First-principles data

Q: What does r²SCAN give for trirutile-type magnesium tantalate?
A: The clamped-ion dielectric permittivity ε(∞) is 4.68.

Task: estimate the vdW-DF3-opt2 result for CsCl-type CuY.
Answer: length of lattice vector a 3.448 Å
In the lab, it shows a = 3.476 Å (CsCl type, 298 K).